Simulation summary

Compound & Symmetry & Case & Method & Remark & Surface energy γ [J/m^2] \\
\hline
RuRhAl₂ & No. 225 & (110) surface, 6.3 Å thick & HSEsol & doubtful: it includes the strain energy of another functional's geometry & 2.7 \\